{"formula": "Ni5Al", "case": "(010) surface slab, ~11 Å slab cut parallel to {110} of the cubic parent structure, with Cu occupying the outermost Ni sites", "xc": "DFT-r2SCAN", "density of states within about 0.2 eV of the Fermi level [states/eV per atom]": 0.801, "spin polarisation near the Fermi level [%]": -44.14, "largest spin moment on one atom [μB]": 0.465}
{"formula": "NpAs", "sg": "Fm-3m", "case": "(001) surface, 8.6 Å film", "xc": "PBEsol+SOC", "work function [eV]": 3.6}
{"formula": "tetragonal HfPd2In", "sg": "No. 123", "case": "biaxially strained by +1.6% in the ordered crystal's own (001) plane", "xc": "SOGGA11", "density of states within about 0.4 eV of the Fermi level [states/eV per atom]": 0.504}
{"formula": "tetragonal FrMnSb", "sg": "No. 129", "case": "Ge on the Sb site, 1 of 8 replaced", "xc": "GAM", "net spin moment of the cell [μB]": 0.928, "largest spin moment on one atom [μB]": 4.198}
{"formula": "rhombohedral La2Ru3Fe", "sg": "No. 166", "case": "neutral Ru vacancy, 24 atoms/cell", "xc": "DFT-PBEsol", "density of states within about 0.4 eV of the Fermi level [states/eV per atom]": 1.135, "spin polarisation near the Fermi level [%]": -20.35, "net spin moment of the cell [μB]": 9.802, "largest spin moment on one atom [μB]": 2.392}
{"formula": "tetragonal Ni9Si2Sb", "sg": "No. 123", "case": "Co on the Ni site (site 2 of 4), 11.1% Co-doped", "xc": "PBEsol+DMFT", "largest lasting moment of a d shell in the paramagnet [μB]": 0.320, "largest instantaneous moment of a d shell [μB]": 1.428}
{"formula": "hexagonal HfZrCGe", "sg": "No. 187", "xc": "DFT-r2SCAN", "lattice constant a [Å]": 3.317, "lattice constant c [Å]": 13.60}
{"formula": "tetragonal Cd4SSe2Te", "sg": "No. 121", "xc": "HISS", "computed band gap [eV]": 1.9}
{"formula": "tetragonal InGa2AlSb4", "sg": "No. 121", "xc": "DFT-r2SCAN", "computed widest gap near the Fermi level [eV]": 0.513, "computed gap between filled and empty levels [eV]": 0.513}
{"formula": "tetragonal VPt14Zn", "sg": "No. 123", "case": "Au on the Pt site (site 1 of 5), 1 of 28 replaced", "xc": "DFT-r2SCAN", "substitution energy [eV]": 0.0}
{"formula": "tetragonal ordered CdSe0.8Te0.2", "sg": "No. 82", "xc": "DFT-PBEsol", "elastic Debye temperature [K]": 177.1}
{"formula": "tetragonal SrPt2Cd4", "sg": "No. 136", "case": "Ir on the Pt site, 1 of 8 replaced", "xc": "DFT-HSE06", "density of states within about 0.4 eV of the Fermi level [states/eV per atom]": 0.320}